Computed values

Task: estimate the AM05 result for Ge substituting for Si (site 5 of 5) in HfCo2NiSi5 (space group P3m1) (1 in 20).
Answer: near-Fermi-level density of states (DOS, window half-width ≈ 0.4 eV) 0.384 states/eV per atom

Q: What does SCAN+rVV10 give for Sr substituting for La in La3CSb (space group Pm-3m) (1 in 24)?
A: The near-Fermi-level density of states (DOS, window half-width ≈ 0.4 eV) is 0.653 states/eV per atom.

Q: What does rev-vdW-DF2 give for Ba$_{3}$Mg$_{2}$Zn (space group No. 123)?
A: The near-Fermi-level density of states (DOS, window half-width ≈ 0.4 eV) is 0.942 states/eV per atom.

Q: What does DFT (r2SCAN) give for Pt at the Ir position in LaHf$_{2}$Ir$_{2}$ (space group No. 139) (Pt doping level: 10%)?
A: The near-Fermi-level density of states (DOS, window half-width ≈ 0.4 eV) is 0.759 states/eV per atom.

Q: What does DFT-PBEsol give for TiTaNb$_{3}$C$_{4}$ (space group No. 8)?
A: The near-Fermi-level density of states (DOS, window half-width ≈ 0.4 eV) is 0.427 states/eV per atom and the energy of mixing ΔE$_{mix}$ (reference states: TiNb$_{4}$C$_{4}$ and TiTa$_{4}$C$_{4}$, both in space group I4/m) is -1.526 meV per atom.

Q: What does DFT (r2SCAN) give for Ti$_{2}$VCN$_{2}$ (space group No. 139)?
A: The near-Fermi-level density of states (DOS, window half-width ≈ 0.4 eV) is 0.410 states/eV per atom.

Q: What does r2SCAN+rVV10 give for NbWMo$_{2}$Te$_{8}$ (space group No. 187)?
A: The near-Fermi-level density of states (DOS, window half-width ≈ 0.4 eV) is 0.300 states/eV per atom.

Q: What does DFT (r2SCAN) give for neutral antisite Mn on the Ir sublattice in Mn$_{2}$IrAl (space group No. 216) (32-atom host supercell)?
A: The near-Fermi-level density of states (DOS, window half-width ≈ 0.4 eV) is 0.389 states/eV per atom, the spin polarisation near the Fermi level is -5.04 %, the total magnetic moment per cell is 65.14 Bohr magnetons and the maximum local spin moment is 3.983 Bohr magnetons.

Q: What does LAK give for PtAuB$_{2}$ (space group No. 22)?
A: The near-Fermi-level density of states (DOS, window half-width ≈ 0.4 eV) is 0.273 states/eV per atom.

Task: estimate the hybrid DFT (HSE06) result for C substituting for N in Hf4InGaN2 (space group P-6m2) (1 in 8).
Answer: near-Fermi-level density of states (DOS, window half-width ≈ 0.4 eV) 0.271 states/eV per atom

Task: estimate the MS0 result for W at the Co position (6-fold site) in Hf$_{4}$Co$_{7}$Ge$_{6}$ (space group No. 229) (on 1 of 14 sublattice sites).
Answer: near-Fermi-level density of states (DOS, window half-width ≈ 0.4 eV) 0.453 states/eV per atom

Q: What does DFT-PBEsol give for Lu at the Ba position in BaLaSi$_{2}$ (space group No. 11) (on 1 of 8 sublattice sites)?
A: The near-Fermi-level density of states (DOS, window half-width ≈ 0.4 eV) is 0.673 states/eV per atom.

Q: What does hybrid DFT (HSE06) give for Sc2InSe (space group R-3m)?
A: The near-Fermi-level density of states (DOS, window half-width ≈ 0.4 eV) is 0.403 states/eV per atom.

Q: What does vdW-DF-C09 give for MgCu$_{2}$SnSe$_{4}$ (space group No. 111) (remark: doubtful: the average over energy may be far from the value at the Fermi level itself, and can even change the other way)?
A: The near-Fermi-level density of states (DOS, window half-width ≈ 0.4 eV) is 0.281 states/eV per atom.

Task: estimate the DFT-PBEsol result for MnAl6 (space group Cmcm).
Answer: near-Fermi-level density of states (DOS, window half-width ≈ 0.4 eV) 0.342 states/eV per atom

Task: estimate the HSE12s result for neutral antisite B on the N sublattice in Y$_{2}$CoNiB$_{2}$N$_{2}$ (space group No. 115) (32-atom host supercell).
Answer: near-Fermi-level density of states (DOS, window half-width ≈ 0.4 eV) 0.227 states/eV per atom

Task: estimate the DFT (r2SCAN) result for Ge at the Bi position (6-fold site) in Li$_{4}$Ba$_{3}$Bi$_{4}$ (space group No. 12) (on 1 of 12 sublattice sites).
Answer: near-Fermi-level density of states (DOS, window half-width ≈ 0.4 eV) 0.261 states/eV per atom

Q: What does MVS give for VBr$_{2}$I (space group No. 63)?
A: The near-Fermi-level density of states (DOS, window half-width ≈ 0.4 eV) is 0.599 states/eV per atom, the spin polarisation near the Fermi level is 99.62 % and the maximum local spin moment is 1.890 Bohr magnetons.

Q: What does DFT (r2SCAN) give for Sc$_{2}$NiPtCu$_{2}$Sn$_{2}$ (space group No. 115)?
A: The near-Fermi-level density of states (DOS, window half-width ≈ 0.4 eV) is 0.348 states/eV per atom.

Task: estimate the DFT (r2SCAN) result for neutral antisite Ga on the Al sublattice in Sr$_{3}$Ga$_{3}$Al$_{2}$ (space group No. 11) (32-atom host supercell).
Answer: near-Fermi-level density of states (DOS, window half-width ≈ 0.4 eV) 0.332 states/eV per atom

Task: estimate the DFT (r2SCAN) result for Hg substituting for In in In2AlN2As (space group Imm2) (1 in 10).
Answer: near-Fermi-level density of states (DOS, window half-width ≈ 0.4 eV) 0.086 states/eV per atom

Q: What does mBEEF give for the neutral H interstitial in Sc$_{6}$ZnBi$_{2}$ (space group No. 189) (27-atom host supercell)?
A: The near-Fermi-level density of states (DOS, window half-width ≈ 0.4 eV) is 1.095 states/eV per atom.

Q: What does r2SCAN+rVV10+SOC give for Hf at the Sc position in ScTaAl$_{4}$ (space group No. 216) (on 1 of 4 sublattice sites)?
A: The near-Fermi-level density of states (DOS, window half-width ≈ 0.4 eV) is 0.311 states/eV per atom.

Task: estimate the DFT (r2SCAN) result for MnFeB$_{2}$ (space group No. 26).
Answer: near-Fermi-level density of states (DOS, window half-width ≈ 0.4 eV) 0.456 states/eV per atom, spin polarisation near the Fermi level -12.64 % and maximum local spin moment 2.327 Bohr magnetons

Q: What does BLYP give for Ca$_{3}$Pt$_{2}$In$_{3}$ (space group No. 157)?
A: The near-Fermi-level density of states (DOS, window half-width ≈ 0.4 eV) is 0.557 states/eV per atom.

Q: What does DFT (LDA) give for P at the S position (next to 1 Ca and 3 Mo) in Chevrel phase CaMo$_{6}$S$_{8}$ (on 1 of 16 sublattice sites)?
A: The near-Fermi-level density of states (DOS, window half-width ≈ 0.4 eV) is 0.540 states/eV per atom.

Q: What does DFT (LDA) give for Sb substituting for Si in NiSi (space group Pmmn) (1 in 16)?
A: The near-Fermi-level density of states (DOS, window half-width ≈ 0.4 eV) is 0.348 states/eV per atom.

Q: What does hybrid DFT (HSE06) give for Sc at the Hf position in HfNb$_{2}$Mo (space group No. 216) (on 1 of 8 sublattice sites)?
A: The near-Fermi-level density of states (DOS, window half-width ≈ 0.4 eV) is 1.172 states/eV per atom.

Q: What does HISS give for Ti6Ga2C (space group P4/mmm)?
A: The near-Fermi-level density of states (DOS, window half-width ≈ 0.4 eV) is 0.607 states/eV per atom.

Q: What does MS-B86bl give for Pb at the Ag position in Mg$_{8}$LaAg$_{4}$ (space group No. 139) (Pb doping level: 25%)?
A: The near-Fermi-level density of states (DOS, window half-width ≈ 0.4 eV) is 0.418 states/eV per atom.

Task: estimate the DFT (r2SCAN) result for Co$_{3}$Pd$_{2}$ (space group No. 156).
Answer: near-Fermi-level density of states (DOS, window half-width ≈ 0.4 eV) 0.801 states/eV per atom, spin polarisation near the Fermi level -64.35 % and maximum local spin moment 2.114 Bohr magnetons

Q: What does DFT (r2SCAN) give for Ni substituting for Ru (next to 8 Ru and 4 Ti) in TiTaRu6 (space group P4/mmm) (1 in 24)?
A: The near-Fermi-level density of states (DOS, window half-width ≈ 0.4 eV) is 1.077 states/eV per atom.